Calculated properties

rev-vdW-DF2 run on Mo(N(CH3)2)4 adsorbed on Mo(321) precovered with 3.0 N(CH3)2 per nm², simulation cell of 1.67 nm² in the surface plane finished: shortest adsorbate-surface Mo-Mo bond length = 2.55 Å, minimum bond length from adsorbed-species nitrogen to surface molybdenum = 2.14 Å, minimum bond length from adsorbed-species hydrogen to surface molybdenum = 2.15 Å, longest Mo-N bond length in the adsorbate = 2.23 Å, longest C-N bond length in the adsorbate = 1.48 Å, Mo–C bond distance in the adsorbate = 2.48 Å
r2SCAN ΔSCF on r2SCAN+rVV10 geometries run on clean anatase-TiO2(101) slab, N atom (bonded to N and O) of intact adsorbed N2O, surface concentration Γ = 0.86 nm⁻² (remark: not checked against measurements) finished: initial-state part of the N 1s shift (relative to N bonded to N and O in gaseous N2O) = 0.89 eV
DFT (r2SCAN) run on amorphous-phase Ga2O3, O atom (bonded to 3 Ga; 3.37 Å from the defect) at interstitial H (charge -1; as H on metal; nearest metals Ga at 1.6 Å, Ga at 2.3 Å, Ga at 3.0 Å, Ga at 3.1 Å and Ga at 3.2 Å) (remark: such values missed their lab check; a learned potential made the glass; usually not the lowest form at this charge) finished: C_Q(¹⁷O) = 4.18 MHz, electric field gradient asymmetry parameter = 0.87
B3LYP-D4/C-PCM run on second intermediate in the aqueous cleavage of the Sn-O bond of Sn(OH)3-OZn(OH)(H2O)2 (a cluster model of an oxide of In, Ga, Zn or Sn, such as IGZO or ITO) by oxalic acid, 3 further explicit waters, etchant at 1 mol/L, a path on which the metal first binds the new group; at this point: with the bond whole and a new group other than water on the metal finished: Sn-O bond distance (bond to the leaving group) = 2.069 Å
r2SCAN+rVV10 on r2SCAN geometries run on single Ag interstitial in borosilicate glass containing four B per 15 Si atoms, q = +1 e, Fermi level in mid-gap, arithmetic mean over the global-minimum sites of the cells (remark: not checked against measurements; the glass is a bond-switching model) finished: solution energy relative to bulk Ag = 1.79 eV, solution energy with a gas-phase Ag atom as reference = -1.38 eV
PBE0-D3(BJ)//ωB97X-D3(BJ) run on gas-phase ion-pair formation e⁻ + LaCp2Br → LaCpBr⁺ + Cp⁻ + e⁻ (remark: not checked against measurements) finished: minimum energy thermochemically required for the reaction at 0 K = 7.74 eV
r2SCAN on HSE06 geometries run on MgO (space group Fm-3m), Ge on Mg's site, charge +1, spin 1/2, about Oh symmetry, nucleus: Mg with 6 O at 2.07 to 2.15 Å, 4.24 Å from the atom with the most spin, mean of 6 alike (remark: this charge is never the stable one; the isotropic part lacks core polarization) finished: isotropic hyperfine constant a(²⁵Mg) = -4.50 MHz, axial component b of the ²⁵Mg hyperfine tensor (A_∥ = A_iso + 2b) = -0.38 MHz
HSE06 on r2SCAN geometries run on amorphous Ga-Zn mixed oxide with a molar Ga-to-Zn ratio of 1:2, Zn atom (bonded to 4 O; 3.59 Å from the defect) at an O vacancy (charge 0; the missing O was bonded to 1 Ga and 3 Zn; nearest metals Zn at 1.4 Å, Ga at 1.7 Å, Zn at 1.9 Å, Zn at 2.4 Å and Zn at 3.4 Å) (remark: such values missed their lab check; a learned potential made the glass) finished: nuclear quadrupole coupling constant C_Q of ⁶⁷Zn = 22.8 MHz
ωB97X-D3(BJ) run on reactant-side complex (gas-phase protolysis, Ta(CH3O)5 + HCl → Ta(CH3O)4Cl + CH3OH), spin singlet finished: d(Ta–O) for the bond broken by the reaction = 1.96 Å, Ta-O MBO (bond broken on reaction) = 0.89, d(H–Cl) for the bond broken by the reaction = 1.32 Å, H-Cl MBO (bond broken on reaction) = 0.89, Ta-Cl internuclear distance for the bond formed in going from reactants to products = 4.06 Å, Ta-Cl Mayer bond order (bond formed by the reaction) = 0.04
r2SCAN+rVV10 run on amorphous SiOCN network in which 11% of the atoms are hydrogen (simulation cell Si40O40N18C10H14), reaction Si-C + HCl → Si-Cl + H-C of one molecule with one Si-C bond, at one 1.98 Å bond picked for a low product, with the attacked Si bonded to 2 O, 1 N and 1 C, and the leaving C to 2 H and 2 Si at angles of 97°, 109° and 140° to the bond (remark: this method missed its lab check on reaction energies; the glass is a bond-switching model) finished: reaction Gibbs energy at 25 °C and 1 bar partial pressure of each gas = -2.19 eV, reaction Gibbs energy at 400 °C and 1 bar partial pressure of each gas = -1.64 eV, reaction Gibbs energy at 900 °C and 1 bar partial pressure of each gas = -0.93 eV
RPBE on rescaled rev-vdW-DF2 geometries run on subsurface F interstitial at the Al-terminated NiAl(100) surface, weakest-bound F at 4.5 atoms/nm² (3/cell), most stable site at 2.15–4.3 Å depth, others still adsorbed (remark: the same calculation in rev-vdW-DF2 missed its lab check on pure metals; reference state: metastable, as a structure with another adatom moved lies lower) finished: energy with respect to surface-adsorbed F = 4.70 eV
HSE06 on r2SCAN geometries run on amorphous In-Zn mixed oxide with a molar In-to-Zn ratio of 1:3, O atom (bonded to 4 Zn; to 1 In and 3 Zn without the defect; 3.93 Å from the defect) at an O vacancy holding one H (charge -1; as H on metal; the missing O was bonded to 2 In and 2 Zn; nearest metals Zn at 2.1 Å, In at 2.2 Å, In at 2.3 Å, Zn at 2.8 Å and Zn at 3.0 Å) (remark: such values missed their lab check; a learned potential made the glass; it may ionize in a larger cell; metals trap two of the electrons, and in HSE06 such forms are almost never as stable as charge +1) finished: C_Q(¹⁷O) = -2.54 MHz
HSE06 on r2SCAN geometries run on amorphous Al2O3 with fluorine, reconstructed, recoil ejection of AlF from the surface, recoil group: whole AlF, direction: outward normal, Al-O bonds to surface: 3, depth of group's Al below highest atom: 1.40 Å, cell: 1.11 nm², temperature: 0 K (remark: not checked against measurements; a learned potential made the glass) finished: unrelaxed removal energy of neutral AlF (all atoms fixed) = 10.72 eV
RPBE run on Cl diffusion along the Σ5 (210)[001] symmetric tilt grain boundary in fcc Au (remark: the same calculation in r2SCAN missed its lab check) finished: E_segr vs the solute in its ground-state site in bulk Au (<0 = bound) = -0.53 eV
HSE06 on r2SCAN geometries run on amorphous 1:3:6 indium-gallium-zinc oxide, Zn atom (bonded to 4 O at 1.84 to 2.24 Å), quenched sample no. 8, free of defects (remark: such values missed their lab check; a learned potential made the glass) finished: nuclear quadrupole coupling constant C_Q of ⁶⁷Zn = -39.6 MHz
r2SCAN-D4//ωB97X-D3(BJ) run on the gas-phase protolysis Al(CH3CH(CH3)O)(CH3)2 + CH3OH → Al(CH3O)(CH3)2 + CH3CH(CH3)OH (remark: the same calculation in ωB97M-V missed its lab check on activation energies; the saddle lies below the separated products) finished: activation enthalpy at 298 K relative to the separated reactants on the singlet surface = -75.9 kJ/mol